Task: estimate the HSE06 result for AmBa2O6Zn [Fm-3m].
Answer: calculated minimum direct energy gap 2.30 eV

Task: estimate the r2SCAN result for Th2Cr2C3 [C2/m].
Answer: thorium 6d density of states at the Fermi energy per eV per thorium atom 0.34, thorium 5f density of states at the Fermi energy per eV per thorium atom 0.18, chromium 3d density of states at the Fermi energy per eV per chromium atom 0.75 and carbon 2p density of states at the Fermi energy per eV per carbon atom 0.12

Q: What does r2SCAN give for O6Pb2Pt [Pnnm]?
A: The 2p-projected electron count per O site in the occupied bands is 4.8 and the band center ε_2p − E_VBM of occupied O states is -3.16 eV.

Task: estimate the r2SCAN result for Cs2H6MgMn [P-3m1].
Answer: ΔE_f -0.27 eV per atom

Task: estimate the r2SCAN+U result for Ba3Mn2O9Ti [P63/mmc].
Answer: Θ_CW -75 K

Task: estimate the r2SCAN result for GeNiV [Pnma].
Answer: plasma frequency ω_p 0.64 eV, root-mean-square Fermi velocity 1.39 ×10⁵ m/s, λ × ρ_0 193 ×10⁻¹⁶ Ω m², min. plasma freq. 0.55 eV, maximum plasma energy ħω_p 0.70 eV and best-axis ρλ 174 ×10⁻¹⁶ Ω m²

Task: estimate the r2SCAN result for Ti2AuC [Cmcm].
Answer: electric field gradient V_zz at C 0.79 ×10²¹ V/m² and electric field gradient asymmetry η at the carbon nucleus 0.26

Task: estimate the r2SCAN result for AsC2GeTa4 [P-6m2].
Answer: electric field gradient V_zz at Ge -9.43 ×10²¹ V/m², electric field gradient asymmetry η at the germanium nucleus 0.00, Ge NQCC (absolute value) 44.7 MHz, highest nuclear quadrupole resonance frequency of germanium 7.45 MHz, electric field gradient V_zz at C 0.07 ×10²¹ V/m² and electric field gradient asymmetry η at the carbon nucleus 0.00